monoclinic HfPtSe₂Te₂ in Cm, No. 8, two-dimensional crystal, 1 layer by r2SCAN+D3(BJ) (remark: doubtful) -> electron affinity (EA) 4.7 eV
trigonal Hf₈Al₂C₃N₃ in P-3m1, No. 164, neutral N antisite on the C site (site 1 of 2), 48-atom cell by r²SCAN -> mean outward displacement of first-shell atoms from the defect site 0.003 Å, largest displacement magnitude among host-lattice atoms 0.028 Å
HfAuZn4 in P6/mmm, (11-20) surface, 4.3 Å film by HSE06 (remark: doubtful: it includes the strain energy of another functional's geometry) -> specific surface energy 1.1 J/m²
tetragonal In₄GaAs₂Sb₃(100) surface in I-4m2, No. 119, 4.4 Å film by PBEsol -> electron affinity (EA) 4.3 eV
tetragonal WZnAl₂ in I-4m2, No. 119 by SCAN+rVV10 -> DOS within ~0.2 eV of EF 0.115 states/eV per atom
orthorhombic Mn₇As₃P in Amm2, No. 38 by PBEsol -> net magnetization 1.3 μB/atom
TiNiAl2 in Cmcm, (001) surface, 6.2 Å film by r²SCAN -> specific surface energy 2.3 J/m²
CaNiPt3O8 in R-3m, neutral Ca-on-Pt antisite, 26-atom cell by PBEsol (remark: doubtful: the moment doesn't fit the electron count, so bands are partly filled on this k-mesh) -> total magnetic moment per cell 3.753 μ_B, maximum site-projected spin moment 1.578 μ_B